{"formula": "A-type lanthanum oxide", "experiment": "band gap = 5.5 eV", "xc": "HSE06@PBE", "calculated electronic band gap [eV]": 5.72}
{"formula": "VLuSe4", "sg": "I4_1/amd", "xc": "DFT (PBE)", "remark": "doubtful: the gap is so narrow that the bands may be inverted", "hole effective mass m_h* harmonically averaged over directions [mₑ]": 0.917}